O-site N near the a-Al2O3/a-InGa3Zn2O8 interface, a-InGa3Zn2O8 side, 6.3 Å from interface 1, local coordination 1 Ga + 2 In + 1 Zn
functional: HSE
remark: one site in one model; shallow levels aren't counted; includes a wider rearrangement of the stack; a more oxidized form may be more stable
most stable defect charge state with the Fermi energy at the amorphous InGa3Zn2O8 valence-band edge: 5 e
stable charge state at the CBM of amorphous InGa3Zn2O8: -1 e